First-principles data

1. a-Al2O3 slab with 7.2 surface OH per nm², reaction C6H5O* + H* → phenol at a full inhibitor layer of phenol (bound by phenol + OH* → C6H5O* + H2O; 3.6 per nm²), 1.11 nm² cell: HSE06-D3(BJ)//r²SCAN+rVV10 (remark: r2SCAN+rVV10 missed its lab check on layers' densities and losses; one patch of a glass that a learned potential made; the slab has a lower form) activation barrier 0.59 eV, ΔE_rxn to the adsorbed products 0.39 eV, reaction energy including product desorption 1.29 eV, desorption energy of the gaseous by-product 0.90 eV
2. diffusion of the Sc vacancy along the Σ3 (112)[1-10] symmetric tilt grain boundary in L12 Al3Sc: r2SCAN (remark: not checked against measurements) point-defect segregation energy from bulk Al3Sc (negative if exothermic) -0.39 eV
3. B-doped rocksalt AlN with 8.33% of the cation sites substituted, stress-free, one quasi-random Al44B4N48 cell: PBEsol (remark: the same calculation in r2SCAN+rVV10 missed its lab check) relative energy with respect to the wurtzite phase 310.9 meV per formula unit
4. clean Cu(111), trihydrido(trimethylamine)aluminium adsorbed, 0.88 nm² cell: r²SCAN+rVV10 molecular E_ads, negative for exothermic adsorption -1.93 eV